DFT results

Compound  System  Theory  Remark  Result
amorphous In-Ga-Zn-O (In:Ga:Zn = 2:3:1)  O atom (bonded to 1 In and 2 Ga at 1.83 to 2.06 Å), defect-free, quenched sample 3  HSE06 on r2SCAN geometries  such values missed their lab check; a learned potential made the glass  ¹⁷O C_Q 5.37 MHz
amorphous GaZnO_x (Ga/Zn = 1/2)  O atom (neighbours Ga at 1.89 Å (which has 5 O), Ga at 1.93 Å (5 O), Zn at 1.95 Å (4 O), Zn at 2.38 Å (4 O); 3.98 Å from the defect) at an O vacancy holding two H (charge 0; as two H on metals; the missing O was bonded to 2 Ga and 1 Zn; nearest metals Zn at 1.7 Å, Ga at 2.3 Å, Ga at 2.3 Å, Zn at 3.4 Å and Ga at 3.4 Å)  LAK on r2SCAN geometries  such values missed their lab check; a learned potential made the glass  ¹⁷O C_Q 3.55 MHz; ηQ 0.48
amorphous InGaO_x (In/Ga = 2/1)  O atom (neighbours Ga at 1.86 Å (which has 4 O), Ga at 2.08 Å (4 O), In at 2.13 Å (5 O), In at 2.47 Å (6 O); 2.46 Å from the defect) at an O vacancy (charge 0; the missing O was bonded to 1 In and 2 Ga; nearest metals In at 1.8 Å, Ga at 1.8 Å, Ga at 2.7 Å, Ga at 3.0 Å and In at 3.6 Å)  r²SCAN  such values missed their lab check; a learned potential made the glass; the structure isn't a minimum in HSE06; it may ionize in a larger cell  ¹⁷O C_Q 3.95 MHz; ηQ 0.43
amorphous GaZnO_x (Ga/Zn = 5/1)  O atom (bonded to 2 Ga and 1 Zn; 3.70 Å from the defect) at an O vacancy with one H 3.9 Å away (charge -1; as H on metal; the missing O was bonded to 2 Ga and 2 Zn; the metals nearest to the vacant site are Ga at 1.4 Å, Ga at 1.7 Å, Ga at 2.1 Å, Ga at 3.0 Å and Ga at 3.6 Å)  LAK on r2SCAN geometries  such values missed their lab check; a learned potential made the glass; metals trap two of the electrons  ¹⁷O C_Q 5.41 MHz